Calculated properties

W2CrSe4Te2 (space group P3m1), under an applied pressure of 4 GPa by rev-vdW-DF2 => volume 20.6 Å³ per atom
HfTi3Al8 (space group Cm) by r²SCAN => mean distance from the Hf site to its 12 nearest neighbours 2.865 Å